DFT results

Q: What does PBEsol on HSE06 geometries give for the Mg(Hf)-Y(Hf) complex in monoclinic HfO2 (charge 0, spin 1/2, about C1 symmetry, nucleus: O with 1 O at 1.32 Å, 1 Hf at 2.29 Å and 1 Mg at 2.30 Å, with the most spin) (remark: the sign means little, as η is near 1)?
A: The ¹⁷O quadrupole coupling constant is 13.4 MHz.

Task: estimate the r²SCAN on HSE06 geometries result for C on O's site next to Si on Al's site in alpha-Al2O3 (R-3c) (charge +1, spin 1, about C1 symmetry, nucleus: O with 4 Al at 1.86 to 1.99 Å, 2.68 Å from the atom with the most spin).
Answer: ¹⁷O quadrupole coupling constant 2.07 MHz and net unpaired spin inside the atomic Voronoi polyhedron 0.043 electrons